First-principles data

[HSE06-D3(BJ) on r2SCAN+rVV10 geometries] bilayer of α-In2Se3 (fourfold side up) on α-In2Se3 (fourfold side down) midway between AbBcA BaCcB and AbBcA CbAaC stacking, out-of-plane pressure of 0.5 GPa, stacking labeled bottom to top, anions in uppercase (remark: not checked against measurements; a layer's own planes slip at some shifts, so it may keep its form only by symmetry; sensitive to the layer spacing, which this method didn't relax): energy (enthalpy) relative to AbBcA BaCcB stacking = 39.44 meV per unit cell